{"compound": "argutite (germanium oxide)", "system": "Cu(Ge), charge -2, spin 1/2, about C2h symmetry, nucleus: Ge with 6 O at 1.83 to 1.96 Å, 3.38 Å from the atom with the most spin, mean of 2 alike", "method": "HSE06 hybrid DFT", "remark": "the isotropic part lacks core polarization", "smallest-magnitude principal value of the ⁷³Ge hyperfine tensor [MHz]": -1.97, "germanium-73 hyperfine tensor eigenvalue with the middle absolute value [MHz]": -2.08, "⁷³Ge principal hyperfine coupling constant (largest in magnitude) [MHz]": -2.60}
{"compound": "diamond-cubic germanium", "system": "S(Ge)–V(Ge), at the measured lattice, charge -1, spin 1/2, about Cs symmetry, nucleus: Ge with 4 Ge at 2.45 to 2.46 Å, 4.28 Å from the atom with the most spin, mean of 2 alike", "method": "HSE06 hybrid DFT", "remark": "probably depends on the cell's size; sensitive to the k-mesh; the isotropic part lacks core polarization", "smallest-magnitude principal value of the ⁷³Ge hyperfine tensor [MHz]": -3.70, "germanium-73 hyperfine tensor eigenvalue with the middle absolute value [MHz]": -3.82, "⁷³Ge principal hyperfine coupling constant (largest in magnitude) [MHz]": -7.54}